DFT results

a-SiO2 terminated by OH at an areal density of 4.1 nm⁻², band of the O-H stretch of hydrogen-bonded OH bonded to Hf and Si (one mode per cell) at the reacting site after the step O-H* + (O)2Hf(NEtMe)2* → (O)3Hf(NEtMe)* + HNEtMe (earlier: Hf(NEtMe)4 binds at O-H and loses NEtMe as HNEtMe, then the grafted group loses NEtMe as HNEtMe to another O-H), 1.5 nm² surface cell / GGA-PBEsol (remark: one small patch, and a learned potential made the glass; the product may have lower forms) / avg. bond length (stretching bonds) 0.994 Å